Calculated properties

| Crystal | Case | Functional | Remark | Segregation energy from a substitutional site in bulk Cu (negative if bound) [eV] |
|---|---|---|---|---|
| P impurity at the fcc Cu Σ9[11̄0](111)/(1̄1̄5) asymmetric tilt grain boundary | substituting for Cu 0.3 Å from the boundary plane, one solute atom per 1.00 nm² | r²SCAN | this method missed its lab check | -0.50 |